DFT results

At the r2SCAN+D3(BJ) level, C at the N position in filled beta-Mn-type Pd$_2$Mo$_3$N (1 in 4) shows a near-Fermi-level density of states (DOS, window half-width ≈ 0.4 eV) of 0.554 states/eV per atom. At the DFT-r2SCAN level, C at the N position (next to 4 Sc and 2 Zr) in ZrSc$_3$N$_4$ (Cmmm) (1 in 16) shows a unit-cell edge length a of 6.407 Å, a b lattice parameter of 9.050 Å, a c-axis length of 3.205 Å, a doped-site bond distance d$_{avg}$, averaged over the 6 nearest neighbours of 2.262 Å and a change in average atomic volume of 0.755 %. According to HISS, a neutral missing Ti atom (6-fold site) in AlTi$_2$BaO$_6$ (Cm) (30-atom cell) has a net spin magnetization integrated over the cell of 1 Bohr magnetons. At the DFT-HSE06 level, InBi$_3$S$_6$ (P2$_1$/m) shows a calculated minimum direct band gap of 1.398 eV. According to DFT-HSE06, the (110) surface of Al$_2$SiTe (I-42d) (14.7 Å film) has a specific surface energy of 0.7 J/m². According to DFT (LDA), GeGaSbSe (P3m1) (remark: doubtful: it relaxed to a cell whose proportions differ from the given one's by over 8%) has a G$_H$ of 20.96 GPa, an E$_{Hill}$ of 52.16 GPa, a c$_{11}$ of 99.16 GPa, a c$_{12}$ of 24.04 GPa, a c$_{13}$ of 24.38 GPa and a c$_{33}$ of 26.88 GPa. At the SevenNet-0+D3(BJ) (machine-learned potential) level, Y$_2$SiGeO$_7$ (P4$_3$) shows a cell volume per atom of 13 Å3/atom. At the DFT-PBEsol level, a neutral missing Nb atom in MoNbSi (Pnma) (24-atom cell) shows a near-Fermi-level density of states (DOS, window half-width ≈ 0.4 eV) of 0.614 states/eV per atom. According to r2SCAN+SOC, the (001) surface of SrGeN$_2$ (P2$_1$/c) (7.9 Å film) has a calculated minimum direct band gap of 1.762 eV. At the DFT-r2SCAN level, Si at the Ti position in antiperovskite InTi$_3$N (1 in 24) shows a doped-site bond distance d$_{avg}$, averaged over the 2 nearest neighbours of 2.031 Å and a change in average atomic volume of 0.174 %. At the DFT-r2SCAN level, a neutral missing Ti atom (next to 8 Ir, 2 Nb and 2 Ti) in Ir$_6$NbTi$_5$ (Immm) (24-atom cell) shows a near-Fermi-level density of states (DOS, window half-width ≈ 0.4 eV) of 0.621 states/eV per atom. At the optB88-vdW level, the (001) surface of michenerite (BiPdTe) (6.6 Å film) shows a VBM depth below vacuum of 4.7 eV. According to DFT-PBEsol, In at the Ge position (site 3 of 3) in AgPt$_3$Sr$_2$Ge$_4$ (C222) (1 in 12) has an energy of substitution of 0.3 eV. At the r2SCAN+D3(BJ) level, a neutral missing Te atom (site 1 of 3) in ScSb$_3$Se$_3$Te$_3$ (Cm) (30-atom cell) shows a calculated electronic gap between occupied and empty levels of 0.175 eV. According to DFT-HSE06, a neutral missing In atom in InSc$_3$O (Pm-3m) (35-atom cell) has a near-Fermi-level density of states (DOS, window half-width ≈ 0.4 eV) of 0.534 states/eV per atom. According to N12, a neutral missing Ga atom in Al$_3$GaPSb$_3$ (R3m) (32-atom cell, from the pure elements) (remark: doubtful: it includes the strain energy of another functional's geometry) has a formation energy E$_f$ of 3.1 eV.